Q: What does LAK on r2SCAN geometries give for an O atom (bonded to 2 Ga and 1 Zn; to 3 Ga without the defect; 2.91 Å from the defect) at an O vacancy holding one H (charge +1; as H on metal; the missing O was bonded to 3 Ga; nearest metals Ga at 1.8 Å, Ga at 2.0 Å, Ga at 2.0 Å, Zn at 3.2 Å and Ga at 3.4 Å) in amorphous Ga-Zn oxide (Ga:Zn = 5:1) (remark: such values missed their lab check; a learned potential made the glass; includes a lasting rearrangement of the glass)?
A: The nuclear quadrupole coupling constant C_Q of ¹⁷O is -5.66 MHz.

Q: What does r2SCAN give for polar Pca2₁ HfO2 containing Al on 12.5% of cation sites together with compensating O-site vacancies on 3.12% of O sites (biaxially strained (0%) (001) film, one Hf28Al4O62 special quasi-random supercell, monodomain state, direction 1 the long axis and direction 3 the polar axis, with P measured from fluorite) (remark: not checked against measurements; a more distorted form of the stress-free polar phase is lower)?
A: The d33,f along the film normal is -7.25 pm/V.

Task: estimate the HSE06-D3//r2SCAN+rVV10 result for BCl3/fluorinated w-ZnO(10-10) (11.9 F nm⁻²) (molecular adsorbate, areal density 0.75 nm⁻²) (remark: not checked against measurements; the surface is metastable, as it has a lower form; at best metastable, as a reacted form is lower in r2SCAN+rVV10; a bond of the surface opens).
Answer: adsorption energy, defined as E(adsorbate/surface) − E(surface) − E(free adsorbate) -1.05 eV

Q: What does r2SCAN+rVV10//rev-vdW-DF2 give for the IrCl(CO)3 + AlH3 → Ir(CO)3 + AlH3Cl reaction with all species adsorbed on Al/Ir-terminated IrAl(110) (remark: this method puts whole depositions too far uphill; a bond is so stretched that an adsorbate may be little more than its pieces)?
A: The reaction energy at infinite separation of the adsorbed species is -0.93 eV.

Task: estimate the PBEsol result for Mg/Ti co-substituted wurtzite GaN with cation-site fractions of 8.33% Mg and 8.33% Ti ((0001) film, in-plane biaxial strain 0%, a single quasi-random Ga40Mg4Ti4N48 configuration) (remark: not checked against measurements).
Answer: low-frequency dielectric constant for E ⊥ c, clamped cell 10.86 and ε33^S (static) 12.70

Task: estimate the r2SCAN result for Ge in Fd-3m, #227 (under uniaxial tension along [221], all other stress components relaxed).
Answer: lowest vibrational frequency of a small supercell strained 17.5% in tension (rigid translations removed, imaginary shown as negative) 1.94 THz

Task: estimate the r2SCAN+rVV10 result for the band of the Si-H stretch of SiH bonded to three Si (one mode per cell) at the reacting site after the step SiH2CH3* → SiH* + CH4(g) (at two bonded surface atoms (Si-SiH2CH3 and Si-H)) on otherwise hydrogen-terminated Si(110) surface (1.3 nm² surface cell) (remark: not checked against measurements; this method's intensities are noisy on Si and Ge, and weak ones by twofold or more; the product may have lower forms).
Answer: IR intensity per cell with the field normal to the surface 5.7 km/mol

Task: estimate the PBE0-D3(BJ) result for gaseous WCl5(NHMe2).
Answer: molecular dipole moment 5.26 D, ε_HOMO -6.52 eV, computed HOMO–LUMO gap 2.37 eV, vibrational zero-point energy 271.8 kJ mol⁻¹, S°(298 K) 509 J/(mol K) and strongest infrared absorption peak, harmonic wavenumber 351 cm⁻¹

Task: estimate the transition-state theory on ωB97M-V//r2SCAN+rVV10 result for tetrakis(dimethylamido)hafnium adsorbed on a full inhibitor layer of butylphosphonic acid (bound by BuPO3H2 + OH* → PC4H10O3* + H2O; 3.4 per nm²), less one molecule per cell, on amorphous SiO2 surface with an OH density of 4.1 nm⁻² (lateral cell area 1.45 nm², under 10 Pa of gas) (remark: not checked against measurements; one patch of a glass that a learned potential made; the slab has a lower form; with estimated vibrations).
Answer: log10 θeq of the intact molecule at 250 °C, neglecting reactions -4.5

Task: estimate the HSE06+D3(BJ)//r2SCAN+rVV10 result for a single Nb adatom on monolayer h-BN (adsorbed without reacting with the surface) (remark: the same calculation in r2SCAN+rVV10 missed its lab check).
Answer: adatom adsorption energy vs. free atom, sign chosen so that positive means bound 0.91 eV

Q: What does r2SCAN+rVV10 give for dicobalt hexacarbonyl tert-butylacetylene adsorbed on hydroxylated monoclinic ZrO2(-111), with 4.5 bridging OH per nm² (coverage 0.75 per nm², intact) (remark: at best metastable, as a reacted form is lower in r2SCAN+rVV10)?
A: The shortest O_ads–Zr_surf bond distance is 2.71 Å, the closest H···O hydrogen-bonding contact, surface O-H as donor is 2.00 Å and the largest change in Co-C bond length on adsorption is -0.021 Å.

Q: What does HSE06 give for a Zr-site vacancy (V_Zr) in ordered Hf0.5Zr0.5O2 in Pc, #7 (μ_tot(q = -2) = 0 μB, μ_tot(q = -3) = 1 μB, q = -3 in a metastable atomic configuration) (remark: a lower electronic state was found; one charge is never the lowest (negative U); one vibration describes it poorly; from an extrapolated curve; such barriers missed their lab check, and real ones can be far lower)?
A: The classical e⁻ capture barrier (CCD curve crossing, q_initial = -2) is 0.10 eV and the Marcus activation energy for electron capture by the defect in charge state -2 is 0.00 eV.

Task: estimate the r2SCAN-D4//ωB97X-D3(BJ) result for dissociative electron capture by gaseous AlOCl2 to give AlCl2⁻ and atomic oxygen (remark: not checked against measurements).
Answer: thermochemical reaction threshold ΔE(0 K) 2.50 eV

Task: estimate the transition-state theory on r2SCAN+rVV10 result for the reaction O-H* + MoCl5 → O-MoCl4* + HCl at a full inhibitor layer of butylphosphonic acid (bound by BuPO3H2 + OH* → PC4H10O3* + H2O; 1.4 per nm²) on amorphous WO3 with 4.1 OH/nm² (model of the native oxide on W) (lateral cell area 1.46 nm², under 10 Pa of gas) (remark: not checked against measurements; from a constrained structure, not a true saddle; one patch of a glass that a learned potential made; the products lie above the transition state; the separated products may be too high; with estimated vibrations).
Answer: log10 of net reaction events per site per second at 250 °C, disregarding competing reactions -3.8, log10 of net reaction events per site per second at 400 °C, disregarding competing reactions -2.5 and log10 of net reaction events per site per second at 550 °C, disregarding competing reactions -1.8

Q: What does r2SCAN give for wurtzite ZnO doped with 16.7% Mg on the cation sites ((0001) film, in-plane biaxial strain -3%, a single quasi-random Zn40Mg8O48 configuration) (remark: not checked against measurements)?
A: The low-frequency dielectric constant for E ⊥ c, clamped cell is 7.65 and the ε33^S (static) is 8.28.

Q: What does G0W0 from r2SCAN + r2SCAN relaxation energies give for an interstitial Pd atom (Pd_i) in beta-N4Si3 (remark: a lower state may be missing; less sure for a partly filled d or f shell; the host's gap may be too narrow; not converged with the cell's size; not checked against measurements)?
A: The (+1/0) charge transition level above the VBM is 2.12 eV and the (0/-2) charge transition level above the VBM is 5.44 eV.

Q: What does r2SCAN ΔSCF on r2SCAN+rVV10 geometries give for an N atom (in a molecule with no bond to the surface; bonded to 2 H and C; accepting an H bond from O) of intact adsorbed aniline on hydroxylated (0001) surface of α-Al2O3 with a bridging OH density of 15.3 nm⁻² (adsorbed at an areal density of 0.73/nm²)?
A: The binding energy Eb of the nitrogen 1s level with respect to the vacuum level of the surface without adsorbates (calibrated to one measured line) is 404.77 eV.

Q: What does ωB97M-V/C-PCM//B3LYP-D4 give for the HF-induced splitting of the Si–N bond in a water-solvated silicon nitride cluster (Si(OH)F2-NHSiH3) (3 additional explicit water molecules, 1 M etchant, associative mechanism) (remark: this method missed its lab check; the change with temperature is unreliable; ωB97M-V's Si-N barriers are far below those from measured etch rates)?
A: The log10 of the pseudo-first-order Eyring rate constant per bond in s⁻¹ at 80 °C and 1 mol/L etchant is 5.2.

Q: What does CCSD(T)//ωB97X-D3(BJ) give for the removal of SiH3 from gaseous PH2(SiH3) to leave PH2 (remark: not checked against measurements)?
A: The energy required to break the bond at T = 0 K is 2.98 eV.

Task: estimate the transition-state theory on r2SCAN+rVV10 (no better than guessing on published processes) result for the initial uptake of bis(ethylcyclopentadienyl)ruthenium after the inhibitor acetic acid (100 Pa; a layer with a one-molecule gap in each cell wherever it stays) on clean Ru(0001) vs. amorphous SiO2 with 4.1 OH/nm² (P_prec = 10 Pa) (remark: this method missed its lab check on sticking probabilities; first steps on ideal surfaces, not a film's selectivity; one patch of a glass that a learned potential made; the slab has a lower form; this approach missed its lab check on selectivity; uptake on Ru(0001) is rough).
Answer: log10 of the uptake rate ratio of Ru(0001) to SiO2 at 150 °C 15.9 and log10 of the uptake rate ratio of Ru(0001) to SiO2 at 250 °C 12.9

Task: estimate the LAK on r2SCAN geometries result for an In atom (bonded to 5 O; 3.45 Å from the defect) at an O vacancy holding one H (charge -1; as H on metal; the missing O was bonded to 4 In; nearest metals In at 1.8 Å, In at 2.0 Å, In at 2.6 Å, In at 2.8 Å and In at 3.4 Å) in a-In–Ga–Zn–O with cation ratio In:Ga:Zn = 4:1:1 (remark: such values missed their lab check, which had only other elements; a learned potential made the glass; it may ionize in a larger cell; metals trap two of the electrons, and in HSE06 such forms are almost never as stable as charge +1).
Answer: nuclear quadrupole interaction constant C_Q(¹¹⁵In) 282 MHz

Task: estimate the rev-vdW-DF2 result for the reaction BH2OH* → BHOH* + H* on Mo(111).
Answer: stretched B-H bond length in the TS geometry (bond breaking) 1.72 Å, transition-state imaginary-mode wavenumber with immobile slab atoms, sign dropped 559 cm⁻¹, Q_ads^TS (Bader, net) -0.76 e and ΔZPE‡ (forward) -0.08 eV

Task: estimate the r2SCAN ΔSCF result for a metal with a share of the trapped electrons at an O vacancy (charge 0) in a-In–Ga–Zn–O with cation ratio In:Ga:Zn = 1:3:6 (remark: not checked against measurements; a learned potential made the glass; some sites include a lasting rearrangement of the glass).
Answer: Zn 2p BE shift vs. the defect-free film's Zn mean (average of 8 Zn sites) 0.15 eV, min. ΔBE(Zn 2p) (8 Zn sites, vs. mean Zn BE of the defect-free film) -0.16 eV, XPS binding-energy shift of Zn 2p from the zinc average in the defect-free film (highest value among 8 sites where the probed atom is Zn) 0.37 eV and 1σ width of the Zn 2p core-level shift (CLS) distribution for the 8 sites where that species is Zn 0.20 eV

Task: estimate the r2SCAN + spin-orbit coupling + Boltzmann transport with a constant relaxation time result for GePt3 in I4/mcm, #140 (after r2SCAN structural relaxation) (remark: the same calculation in r2SCAN missed its lab check on Hall coefficients for a constant mean free path; the lattice has imaginary phonons at 295 K in one or more functionals).
Answer: ordinary low-field Hall coefficient RH for B ∥ a at 295 K (negative for electrons) -12.5 ×10⁻¹⁰ m³/C, ordinary weak-field Hall coefficient at 295 K with the field along the c axis (negative for electron-like carriers) 5.69 ×10⁻¹⁰ m³/C and ordinary RH at 295 K (low-field limit, directional average, negative if electron-like) -6.44 ×10⁻¹⁰ m³/C

Task: estimate the rev-vdW-DF2 on r2SCAN+rVV10 geometries result for one Mn atom on free-standing monolayer 1T-HfSe2 with one Se vacancy in the upper face (remark: not checked against measurements).
Answer: ΔE‡ for downward passage through the sheet, relative to the landing site on the upper face 1.11 eV and permeation barrier through the sheet from the lower side, relative to the adsorption site where the atom lands 1.40 eV

Task: estimate the harmonic transition-state theory on rev-vdW-DF2 result for the reaction Ru(dmpd)* → Ru(CH3C(CH2)CC(CH2)CH3)* + H* on Ru(10-11) (dmpd: 2,4-dimethylpentadienyl) (remark: this method missed its lab check on barriers).
Answer: log10 of the forward rate constant in s⁻¹ at 200 °C 6.4, log10 of the forward rate constant in s⁻¹ at 300 °C 7.6, log10 of the forward rate constant in s⁻¹ at 400 °C 8.5 and lg(k_rev/s⁻¹) at 300 °C, site-normalised, unit coverages 4.2

Task: estimate the RPBE on r2SCAN geometries result for In on Ti's site at the I2 stacking fault on (0001) in Ti in P63/mmc (remark: not checked against measurements).
Answer: ΔE_seg (site adjacent to the fault plane, nearest position, negative = segregation favored) -0.359 eV

Q: What does r2SCAN+rVV10 give for the tetragonal (P42/nmc) phase of ZrO2 doped with Ga on 6.25% of cation sites, with 1.56% of the O sites vacant for charge compensation (in-plane cell vectors of the polar phase's (111) plane scaled by -2% biaxial strain, own orientation of lowest energy, one special quasi-random Zr30Ga2O63 cell)?
A: The ECN of Ga is 4.0, the average bond length of Ga is 1.880 Å, the ECN of Zr is 6.5, the average bond length of Zr is 2.143 Å, the ECN of O is 3.2 and the average bond length of O is 2.126 Å.

Q: What does PBEsol on r2SCAN+rVV10 geometries give for Nb dopant on the Ga sublattice at the (21-30)-plane 180° domain wall in wurtzite GaN (IDB* domain wall, kink-to-kink distance 2½ cells, step carried by the kinks already present, charge state q = +2, planar defect density of 1 per 87 Å² of wall) (remark: not checked against measurements)?
A: The total barrier to moving the same area of domain wall with no defect present is 1.095 eV.

Q: What does r2SCAN give for an In atom (neighbours O at 2.09, 2.10, 2.15, 2.18 and 2.22 Å; nearest metal Zn at 3.21 Å; 3.49 Å from the defect) at an O vacancy holding one H (charge 0; as H on metal; the missing O was bonded to 2 In and 1 Zn; nearest metals In at 1.8 Å, In at 1.9 Å, Zn at 2.2 Å, Zn at 2.5 Å and In at 3.5 Å) in amorphous InGaZnO4 of low density (5.24 g/cm³) (remark: a learned potential made the glass; this form is never the stable one in HSE06)?
A: The local s spin magnetization inside the PAW sphere is 0.002 electrons, the on-site p spin magnetisation within the PAW radius is 0.000 electrons and the net spin of d character in the atom's projector augmented-wave sphere is 0.000 electrons.

Q: What does PBE0-D3(BJ)/SMD//B3LYP-D4 give for the breaking of the silicon–oxygen bond of Si(OSiH3)2(OH)-OSiH3, a cluster mimicking SiO2, by the F⁻ anion with the NH4⁺ cation in water (microsolvated by 3 additional H2O, c(preassociated etchant) = 1 mol/L, associative path) (remark: this method missed its lab check)?
A: The activation free energy at 25 °C (largest rise from the reactants or any earlier minimum) is 70.8 kJ mol⁻¹ and the log10(k_Eyring/s⁻¹) per bond at 25 °C with 1 mol/L pre-associated etchant is 0.4.

Q: What does PBEsol at r2SCAN's lattice give for a defect pair of an interstitial H atom and a N dopant on an O site (H_i–N_O) in bixbyite In2O3 (charge 0, C1 symmetry, local vibrational mode: the 2nd highest of 4, a bend or wag of H across its bond to N)?
A: The wave number within the harmonic approximation is 981 cm⁻¹.